Computed values

Within r2SCAN molecular dynamics, the recoil ejection of AlF2 from the surface of OH-bearing amorphous Al$_2$O$_3$ in reconstructed form, with HF added at 7.2 per nm² (simulated at 0 K in a 1.11 nm² cell, one trajectory: AlF$_2$ (1 Al-O and 2 Al-F bonds to the surface, Al 1.99 Å below the highest atom) kicked as a whole along the outward normal with 11.28 eV, the departing fragment being the kicked atoms plus any ligands held on them, less any that have broken away) (remark: may be off, as the trajectory didn't conserve energy well; a learned potential made the glass) is found to have a M$_{frag}$ (atomic spheres) at 104.8 fs of 0.00 μB, a M$_{frag}$ (atomic spheres) at 125.8 fs of 0.00 μB, a M$_{frag}$ (atomic spheres) at 149.8 fs of 0.00 μB and a M$_{frag}$ (atomic spheres) at 173.54 fs of 0.00 μB.

The band of the Ge-C stretch of CH3 bonded to Ge (one mode per cell) at the reacting site after the step SiH3CH3(g) → SiH3* + CH3* (at the two atoms of one dimer (bare Ge and bare Ge)) on otherwise H-passivated Si(001)-(2×1) surface (slab model with a cell area of 2.4 nm²) was studied in rev-vdW-DF2 (remark: not checked against measurements; the product may have lower forms), where its per-cell infrared absorption intensity for light polarized normal to the surface equals 2.1 km/mol.